r2SCAN gives NSnTi3 (space group Cmcm, #63) a modulus of rigidity (G) of 70 GPa and a tensile modulus of 182 GPa.
r2SCAN predicts that Ag2PbP2O7 (space group P-1) has a modulus of rigidity (G) of 11 GPa and a tensile modulus of 31 GPa.
r2SCAN+rVV10 predicts that LaPd2In (space group P63/mmc) has a modulus of rigidity (G) of 33 GPa and a tensile modulus of 88 GPa.
r2SCAN gives Cr4CuGaSe8 (space group F-43m, #216) a modulus of rigidity (G) of 38 GPa and a tensile modulus of 99 GPa.